{"formula": "Sn2AsBr", "sg": "Pmn21", "case": "sheet, 1 layer", "xc": "SCAN", "ionization potential [eV]": 5.3}
{"formula": "indium monosulfide", "case": "neutral S vacancy in a sheet, 36 atoms per supercell", "xc": "PBEsol", "remark": "doubtful", "ionization potential [eV]": 6.0}
{"formula": "4H-ZnS", "sg": "P63mc", "case": "(11-20) surface, 3.8 Å film", "xc": "PBE", "ionization potential [eV]": 6.3, "experiment": "ZnS (phase not stated): ionisation energy = 7.5 eV"}
{"formula": "BYNO", "case": "(110) film, approximately 9 Å thick", "xc": "HSE06", "ionization potential [eV]": 6.3}
{"formula": "K4HfCS6", "sg": "Imm2", "case": "(010) surface, 11.3 Å film", "xc": "optB86b-vdW", "ionization potential [eV]": 5.0}
{"formula": "quartz (silica)", "sg": "No. 154", "case": "(0001) face, slab thickness = 7.4 Å", "xc": "PBE+D3(BJ)", "ionization potential [eV]": 8.4, "experiment": "SiO2 (amorphous): ionisation energy = 9.4 eV"}
{"formula": "SnGeS4", "sg": "P2/m", "case": "sheet, 2 layers", "xc": "PBE+D3(BJ)", "ionization potential [eV]": 6.4}
{"formula": "Cs₂PdI₆", "sg": "No. 139", "case": "(100) face, slab thickness = 13.3 Å", "xc": "HSE06@PBE", "ionization potential [eV]": 6.5}
{"formula": "ordered Mg₀.₅Zn₀.₅O", "sg": "No. 160", "case": "(112̄0) face, slab thickness = 8.1 Å", "xc": "r²SCAN", "ionization potential [eV]": 5.6}
{"formula": "MoSeTe", "sg": "No. 186", "case": "sheet, N = 2 layers", "xc": "LDA", "remark": "doubtful", "ionization potential [eV]": 4.3}
{"formula": "Sc4AlN5", "sg": "I4/mmm", "case": "(110) surface, 8.9 Å film", "xc": "PBE", "ionization potential [eV]": 3.6}
{"formula": "diamond cubic silicon", "sg": "No. 227", "case": "(001) face, H-terminated 6.8 Å slab", "xc": "PBE", "ionization potential [eV]": 5.3}
{"formula": "In4AlGa3Se4Te4", "case": "sheet", "xc": "WC", "remark": "doubtful", "ionization potential [eV]": 5.1}
{"formula": "wurtzite magnesium selenide", "sg": "No. 186", "case": "(101̄0) face, slab thickness = 11.0 Å", "xc": "RPBE+D3", "ionization potential [eV]": 6.3}
{"formula": "CsGaSe3", "sg": "P21/c", "case": "(010) surface, 6.4 Å film", "xc": "PBE0@PBE", "ionization potential [eV]": 5.4}
{"formula": "ferroelectric orthorhombic zirconia", "case": "(100) face, slab thickness = 10.5 Å", "xc": "PBEsol", "remark": "doubtful: the cells may differ in a second way, such as a distortion that only some of them made, so their differences needn't come from the stated change", "ionization potential [eV]": 7.3}